AsBa$_2$LuO$_6$ (Fm-3m)
functional: DSH
calculated band gap: 6.39 eV

ordered In$_{0.5}$Al$_{0.5}$P$_{0.5}$Sb$_{0.5}$ (Pmm2), under 6 GPa pressure
functional: r2SCAN meta-GGA
calculated band gap: 0.69 eV

Au4H4SeS3 (Cm)
functional: r2SCAN-L
calculated band gap: 1.92 eV

CaN$_2$Sn$_2$ (R-3m)
functional: optB86b-vdW
calculated band gap: 1.04 eV

ordered LaBr$_2$I$_{0.5}$Cl$_{0.5}$ (Amm2)
functional: HSE06 hybrid DFT
calculated band gap: 3.45 eV

AlMg$_3$N$_3$ (P4/mmm)
functional: HISS
calculated band gap: 0.00 eV

SbScSnTe$_4$ (R3m)
functional: HSE06 hybrid DFT
calculated band gap: 0.62 eV

AsAuCa (Cmcm)
functional: optPBE-vdW
calculated band gap: 0.00 eV

CsF$_4$Ga (P4/mmm)
functional: HSE06 hybrid DFT
calculated band gap: 7.70 eV

ordered CaAuP$_{0.5}$Sb$_{0.5}$ (P3m1), under 3 GPa pressure
functional: HSEsol+SOC
calculated band gap: 0.00 eV

MgCuAgHfTe4 (I-4)
functional: optB88-vdW
calculated band gap: 1.00 eV

Mg$_2$P$_2$Sr (P-3m1)
functional: HSE06 hybrid DFT
calculated band gap: 2.11 eV

CdI2-type hafnium disulphide, (0001) in-plane biaxial strain of +0.75%
functional: QSGW
calculated band gap: 2.31 eV
experimental value: unstrained HfS2 (P-3m1): band gap = 1.96 eV

InGa2Al3As6 (P3m1), on the lattice of InGa2Al3P6
functional: DD-RSH-CAM
calculated band gap: 1.61 eV

MgPb2SnS4 (P2/m), +2.4% uniaxial strain along [100], other dimensions held
functional: HSE06 hybrid DFT
calculated band gap: 0.25 eV

AsIn$_2$N (P4/mmm), under 8 GPa pressure
functional: WC
calculated band gap: 0.00 eV